With r2SCAN, with a core hole, we obtain for monoclinic HfCu₃Te₄ [P2₁/m] (element: Te) an average Te 3d5/2 binding energy (core-hole method) of 572.37 eV and a span of 3d5/2 XPS binding energies over all tellurium sites of 0.65 eV.